{"formula": "rhombohedral MgY3Sc3Se8", "sg": "#166", "case": "neutral Y vacancy defect (v_Y), 30-atom cell", "xc": "DFT-r2SCAN", "density of states within about 0.4 eV of the Fermi level [states/eV per atom]": 0.280}
{"formula": "B11 TiAu", "sg": "P4/nmm", "case": "Y substituting for Ti, 1 in 16", "xc": "HISS", "density of states within about 0.4 eV of the Fermi level [states/eV per atom]": 0.393}
{"formula": "MgZn2-type CaCd2", "xc": "DFT-PBEsol", "density of states within about 0.4 eV of the Fermi level [states/eV per atom]": 0.461}
{"formula": "tetragonal NdNi2P2", "sg": "#139", "xc": "DFT-PBEsol", "remark": "doubtful", "density of states within about 0.4 eV of the Fermi level [states/eV per atom]": 1.462}
{"formula": "pyrite-type IrO2", "case": "O-site F (F_O), 1 in 16", "xc": "vdW-DF-C09", "density of states within about 0.4 eV of the Fermi level [states/eV per atom]": 0.601}
{"formula": "SnGePbSi5", "sg": "Cm", "case": "neutral Sn-on-Si antisite (site 3 of 3), 32-atom cell", "xc": "DFT-r2SCAN", "density of states within about 0.4 eV of the Fermi level [states/eV per atom]": 0.061}
{"formula": "UV2O6", "sg": "P-31m", "xc": "LDA+U", "remark": "doubtful", "density of states within about 0.4 eV of the Fermi level [states/eV per atom]": 0.571, "spin polarisation near the Fermi level [%]": 84.74}
{"formula": "4Hb-TaSe2", "case": "Ta-site Ru (Ru_Ta) (site 2 of 2), 1 in 12", "xc": "DFT-r2SCAN", "density of states within about 0.4 eV of the Fermi level [states/eV per atom]": 0.382}
{"formula": "tetragonal Sr2Ir4SnSb3", "sg": "#115", "case": "neutral antisite Sb on the Ir sublattice (Sb_Ir) (site 3 of 3), 30-atom cell", "xc": "DFT-HSE06", "density of states within about 0.4 eV of the Fermi level [states/eV per atom]": 0.407}
{"formula": "TaMo2", "sg": "I4/mmm", "xc": "vdW-DF-cx", "density of states within about 0.4 eV of the Fermi level [states/eV per atom]": 0.482}
{"formula": "orthorhombic UScS3", "sg": "#63", "xc": "DFT-r2SCAN", "density of states within about 0.4 eV of the Fermi level [states/eV per atom]": 0.521, "spin polarisation near the Fermi level [%]": 77.62, "largest spin moment on one atom [μB]": 2.539}
{"formula": "In3AlPSb3", "sg": "R3m", "case": "Bi substituting for Sb (next to 1 Al and 3 In), 16.7% Bi", "xc": "WC", "density of states within about 0.4 eV of the Fermi level [states/eV per atom]": 0.062}
{"formula": "hexagonal NbAu2", "sg": "#191", "case": "Au-site Re (Re_Au), 16.7% Re", "xc": "r2SCAN+D3(BJ)-ATM", "density of states within about 0.4 eV of the Fermi level [states/eV per atom]": 0.746}
{"formula": "tetragonal TaPd", "sg": "#129", "case": "Ta-site Bi (Bi_Ta), 1 in 16", "xc": "DFT-HSE06", "density of states within about 0.4 eV of the Fermi level [states/eV per atom]": 0.368}
{"formula": "tetragonal CaMnFeSi2", "sg": "#119", "xc": "DFT-PBEsol", "density of states within about 0.4 eV of the Fermi level [states/eV per atom]": 0.636, "spin polarisation near the Fermi level [%]": -29.07, "shear modulus (Hill average) [GPa]": 62.47, "Young's modulus (Hill average) [GPa]": 158.9, "elastic constant C11 [GPa]": 167.9, "elastic constant C12 [GPa]": 91.01}
{"formula": "LaAu2Ge2", "sg": "I4/mmm", "case": "Ni substituting for Au, 1 in 10", "xc": "DFT-HSE06", "density of states within about 0.4 eV of the Fermi level [states/eV per atom]": 0.251}
{"formula": "1T-PtTe2", "case": "Pt-site Bi (Bi_Pt), 1 in 9", "xc": "DFT-HSE06", "remark": "doubtful", "density of states within about 0.4 eV of the Fermi level [states/eV per atom]": 0.304}
{"formula": "In2AlSb3", "sg": "Cmc21", "case": "Ge substituting for Al, 1 in 4", "xc": "AM05", "density of states within about 0.4 eV of the Fermi level [states/eV per atom]": 0.361}
{"formula": "monoclinic CaRuPb2O6", "sg": "#14", "case": "neutral O vacancy defect (v_O) (site 1 of 3), 40-atom cell", "xc": "DFT-r2SCAN", "density of states within about 0.4 eV of the Fermi level [states/eV per atom]": 0.183, "spin polarisation near the Fermi level [%]": 74.88, "net spin moment of the cell [μB]": 10, "largest spin moment on one atom [μB]": 1.809}
{"formula": "tetragonal Ba2Pt3AgSn4", "sg": "#115", "case": "neutral Sn vacancy defect (v_Sn) (site 3 of 3), 30-atom cell", "xc": "HISS", "density of states within about 0.4 eV of the Fermi level [states/eV per atom]": 0.386}
{"formula": "rhombohedral NiCu3", "sg": "#166", "xc": "GAM", "density of states within about 0.4 eV of the Fermi level [states/eV per atom]": 0.714}
{"formula": "211 MAX phase Nb2AlC", "xc": "DFT-r2SCAN", "density of states within about 0.4 eV of the Fermi level [states/eV per atom]": 0.339}
{"formula": "Y3Ir2Ga9", "sg": "C2/m", "case": "neutral O interstitial, 28-atom cell", "xc": "DFT-HSE06", "density of states within about 0.4 eV of the Fermi level [states/eV per atom]": 0.204}
{"formula": "hexagonal Ba5Ga5Sn", "sg": "#187", "xc": "DFT-HSE06", "remark": "doubtful", "density of states within about 0.4 eV of the Fermi level [states/eV per atom]": 0.272}
{"formula": "tetragonal Pt5GaAs", "sg": "#123", "case": "As-site Sn (Sn_As), 1 in 4", "xc": "LDA (VWN)", "density of states within about 0.4 eV of the Fermi level [states/eV per atom]": 0.323}
{"formula": "IrPd2Zn5", "sg": "I4/mmm", "xc": "DFT-HSE06", "density of states within about 0.4 eV of the Fermi level [states/eV per atom]": 0.223}
{"formula": "orthorhombic ZrPd7As2", "sg": "#69", "case": "Pd-site Au (Au_Pd) (12-fold site), 1 in 21", "xc": "r2SCAN+SOC", "density of states within about 0.4 eV of the Fermi level [states/eV per atom]": 0.437}
{"formula": "PtCoCu2Al4", "sg": "I4/mmm", "xc": "MS-PBEl", "density of states within about 0.4 eV of the Fermi level [states/eV per atom]": 0.386}
{"formula": "tetragonal TaNbMo6", "sg": "#123", "xc": "DFT-r2SCAN", "density of states within about 0.4 eV of the Fermi level [states/eV per atom]": 0.491}
{"formula": "rhombohedral PtNi3GeSi3", "sg": "#146", "xc": "vdW-DF-cx", "density of states within about 0.4 eV of the Fermi level [states/eV per atom]": 0.401}
{"formula": "tetragonal TaTiRu4Rh2Al4", "sg": "#107", "xc": "DFT-r2SCAN", "density of states within about 0.4 eV of the Fermi level [states/eV per atom]": 0.281, "energy of mixing from TiRu2RhAl2 and TaRu2RhAl2 in the P4mm structure [meV/atom]": -15.06}
{"formula": "tetragonal Mg20NiRh15Bi4", "sg": "#107", "xc": "r2SCAN+SOC", "density of states within about 0.4 eV of the Fermi level [states/eV per atom]": 0.467}